[r2SCAN] oxygen vacancy near the interface of (0001)-oriented GaN with Al₂SiO₅, 4.8 Å inside the a-Al₂SiO₅ layer, measured from interface 2 with the N-face (0001̄) of GaN, site bonded to 3 Al atoms (remark: one site in one model; one charge is only metastable; includes a wider rearrangement of the stack; not converged with the cell's size; a lower structure may be missing; the same calculation in HSE06 missed its lab check): (+2/+1) charge transition level above the VBM of GaN = 4.46 eV, (+2/0) charge transition level above the VBM of GaN = 3.46 eV
[r²SCAN+rVV10] isolated Co adatom on Cu(111) with 25% Sb in the top layer (remark: not checked against measurements; a lower route may have been missed; the added element's arrangement is assumed): activation energy for adatom exchange with a surface atom = 0.777 eV
[PBEsol] wurtzite GaN alloyed with Mg and Hf at 16.7% and 16.7% of the cation sites, respectively, (0001) layer, 0% biaxial strain, one quasi-random Ga₃₂Mg₈Hf₈N₄₈ structure, lowest polarization-inversion path found with no constraint on the path, 48 formula units (remark: not checked against measurements): activation barrier for ferroelectric switching = 83.3 meV per formula unit
[LC-ωPBE] Si-centred dangling bond with mixed Si₂Ge back-bonding near SiO₂ on Si-strained Si₀.₅Ge₀.₅(001), 0.8 Å into the Si0.5Ge0.5 from interface 2, total charge 0, reaction: Si• + HCl → Si-Cl + H (remark: one path at one site in one model; the released atom ends up bonded, not free; not checked against measurements): total-energy change from initial to final state = -0.94 eV
[r²SCAN+rVV10//rev-vdW-DF2] SiCl₄ on Si-terminated tetragonal MoSi₂(112) with 19.4 preadsorbed Mo atoms per nm², in-plane cell area 1.24 nm² (remark: the same calculation in rev-vdW-DF2 missed its lab check on clean surfaces; an adsorbed state may be short-lived; it may split as it lands): adsorption energy E_ads (negative = bound) = -1.15 eV
[HISS] Cl on O's site in amorphous Ga-Zn oxide (Ga:Zn = 1:5), at an O site originally bonded to Ga at 1.82 Å, Zn at 1.94 Å, Zn at 2.07 Å, Zn at 2.11 Å (remark: a learned potential made the glass; not checked against measurements; one site in one model): Fermi level, counted upwards from the conduction band minimum, at which the ion takes two electrons and parts into a neutral O vacancy and a distant ion (charge +1) = -0.61 eV
[spin-polarized r²SCAN+rVV10 on geometries relaxed without spin] polar tetragonal (P4mm) BaTiO₃(001) slab between the (001) faces of two short-circuited vanadium electrodes, 17 cation planes thick, ending in BaO, bcc V strained to fit the film, started as one domain, polarity named as it started (remark: the same calculation in HSE06 missed its lab check; the electrode is strained by up to 5.9%; the film split into two opposed domains, so its polarization and field are only means; carriers spilled into the film in r2SCAN+rVV10, so barriers and fields reflect a pinned band edge, not the interface; rough, as the potential in the film isn't linear): electron Schottky barrier height with polarization pointing away from the interface = -0.43 eV, electron injection barrier at the electrode to which the polarization points = -0.41 eV, p-type Schottky barrier with polarisation pointing away from the interface = 2.59 eV, EF − EV at the interface that the polarisation points towards = 2.57 eV
[r²SCAN+rVV10] amorphous SiO2 with 4.1 OH per nm², etch step (*O)SiF3 + HCl(g) + NH3(g) → *OH + NH3(g) + SiClF3(g) (HCl breaking the last Si-O back bond, with NH3 as the proton's relay; once the site has reacted with 2 HF), at the Si that starts bonded to F at 1.56, F at 1.57, F at 1.57 and O at 1.60 Å, whose 1.60 Å bond breaks, 1.45 nm² cell (remark: one patch of a glass that a learned potential made; one site of one small amorphous model; the saddle covers only a later part of the step; the surface is metastable, as it has a lower form): vibrational zero-point correction to the saddle-point energy relative to the infinitely separated reactants = 0.20 eV